RhLa₄PTe₂ (P2/m) by r²SCAN+rVV10 → NN La–Rh separation 2.85 Å, NN La–P separation 2.96 Å, NN La–Te separation 3.25 Å
MnHgRb₂Br₆ (C2/m) by r²SCAN+U+rVV10 → NN Mn–Br separation 2.66 Å, NN Hg–Br separation 2.73 Å, NN Rb–Br separation 3.46 Å
Nb6RhSb (Pm-3) by DFT (r2SCAN) → NN Nb–Nb separation 2.55 Å, NN Nb–Rh separation 2.90 Å, NN Nb–Sb separation 2.93 Å
NbLi₃O₄ (I4/mmm) by DFT (r2SCAN) → NN Nb–O separation 1.91 Å, NN Li–O separation 2.05 Å
RaPuP₂O₈ (C2/c) by DFT (r2SCAN) → NN P–O separation 1.54 Å, NN Pu–O separation 2.32 Å, NN Ra–O separation 2.88 Å
GaIrSr (P-6m2) by DFT (r2SCAN) → NN Ir–Ga separation 2.44 Å, NN Sr–Ir separation 3.35 Å
C₁₆H₁₃NO₃S (P-1) by r²SCAN+rVV10 → NN C–H separation 1.08 Å, NN C–N separation 1.32 Å, NN C–C separation 1.37 Å, NN C–O separation 1.39 Å, NN O–S separation 1.43 Å
NpNi₂Na₂Te₄ (C2/m) by r²SCAN+rVV10 → NN Ni–Te separation 2.59 Å, NN Np–Te separation 3.04 Å, NN Na–Te separation 3.25 Å
AlAg₂La₆ (Immm) by DFT (r2SCAN) → NN Ag–Ag separation 2.77 Å, NN La–Ag separation 3.11 Å, NN La–Al separation 3.31 Å
Rh₂ScSr₄O₉ (P321) by DFT (r2SCAN) → NN Rh–O separation 1.99 Å, NN Sc–O separation 2.11 Å, NN Sr–O separation 2.42 Å
KSr(CO3)2 (C2/c) by DFT (r2SCAN) → NN C–O separation 1.27 Å, NN Sr–O separation 2.50 Å, NN K–O separation 2.81 Å
PtRhFe₆ (P4/mmm) by DFT (r2SCAN) → NN Fe–Rh separation 2.53 Å, NN Fe–Fe separation 2.55 Å, NN Fe–Pt separation 2.57 Å
Rb3Sr2PuO6 (C2/m) by DFT (r2SCAN) → NN Pu–O separation 2.17 Å, NN Sr–O separation 2.54 Å, NN Rb–O separation 2.85 Å
Na3Li2NpO6 (C2/m) by DFT (r2SCAN) → NN Np–O separation 2.00 Å, NN Li–O separation 2.18 Å, NN Na–O separation 2.33 Å
Bi₂La₆AsSe₃ (C2/m) by r²SCAN+rVV10 → NN La–As separation 3.06 Å, NN La–Se separation 3.06 Å, NN La–Bi separation 3.22 Å
NaTlUSe3 (P21/m) by r²SCAN+rVV10 → NN U–Se separation 2.74 Å, NN Na–Se separation 2.97 Å, NN Tl–Se separation 3.11 Å